Calculated properties

formula & symmetry & case & method & remark & result \\
\hline
Fe2CoCu & P2/m & +3.6% biaxial strain in the (001) plane & CHGNet 0.3.0 (machine-learned potential) & - & strain-induced change in total energy 19.85 meV/atom; mean in-plane normal stress in the tension-positive convention 7.162 GPa \\
Mg$_2$InVO$_6$ & Cc, no. 9 & +2% biaxial strain in the (001) plane & PBE & - & strain-induced change in total energy 4.076 meV/atom; mean in-plane normal stress in the tension-positive convention 2.625 GPa \\
InGa$_6$Sb$_7$ & R3m, no. 160 & -2% uniaxial strain along [11-20] & PET-OMAD-S (machine-learned potential) & - & strain-induced change in total energy 2.436 meV/atom; σ (uniaxial, tension positive) -1.337 GPa \\
1T-SnS$_2$ & - & -2.4% biaxial strain in the (0001) plane, other dimensions held & r²SCAN+D3(BJ) & - & strain-induced change in total energy 15.50 meV/atom; mean in-plane normal stress in the tension-positive convention -4.628 GPa \\
Hf$_2$SnSiO$_8$ & I$\bar{4}$m2, no. 119 & +4.5% biaxial strain in the (100) plane, other dimensions held & r²SCAN & - & strain-induced change in total energy 64.61 meV/atom; mean in-plane normal stress in the tension-positive convention 17.10 GPa \\
CoNi3Si8 & C2/m & +2% uniaxial strain along [010], other dimensions held & GFN1-xTB (tight binding) & - & strain-induced change in total energy 2.829 meV/atom; σ (uniaxial, tension positive) 2.808 GPa \\
GeSi$_3$O$_8$ & P$\bar{4}$, no. 81 & +1.6% biaxial strain in the (001) plane & PBEsol & - & strain-induced change in total energy 0.528 meV/atom; mean in-plane normal stress in the tension-positive convention 0.637 GPa \\
B3 AlAs & - & +4.5% uniaxial strain along [001] & PET-MAD-S 1.6 (machine-learned potential) & - & strain-induced change in total energy 10.85 meV/atom; σ (uniaxial, tension positive) 3.492 GPa \\
PbHfO3 & I4/m & +2% biaxial strain in the (001) plane & MACE-MPA-0 (machine-learned potential) & - & strain-induced change in total energy 2.761 meV/atom; mean in-plane normal stress in the tension-positive convention 1.170 GPa \\
PbO & - & sheet, +0.75% biaxial strain in its plane & PBEsol & - & strain-induced change in total energy 0.782 meV/atom; avg. in-plane σ$_{2D}$ (tension > 0) 0.413 N/m \\
Pd$_{2}$CeSi$_{2}$ & I4/mmm & -2.4% biaxial strain in the (001) plane & PW91 & doubtful: it includes the strain energy of another functional's geometry & strain-induced change in total energy 26.13 meV/atom \\
2H-WSe$_2$ & - & -3.6% uniaxial strain along [0001] & optB88-vdW & - & strain-induced change in total energy 4.836 meV/atom; σ (uniaxial, tension positive) -2.172 GPa \\